compound & space group & theory & remark & heat of formation [eV per atom] \\
\hline
Sr4ZnAu & #123 & r2SCAN & - & -0.3 \\
MgTaRu2 & #123 & RPA@PBEsol & doubtful: it includes the strain energy of another functional's geometry & -0.3 \\